{"compound": "fluorinated α-Al2O3(0001) (15.3 bridging F/nm²) with adsorbed NF3", "system": "not dissociated, surface concentration 0.73E14 cm-2", "method": "RPBE-D3//r2SCAN+rVV10", "remark": "not checked against measurements", "adsorbate binding energy E_b (more negative = stronger binding) [eV]": -0.09}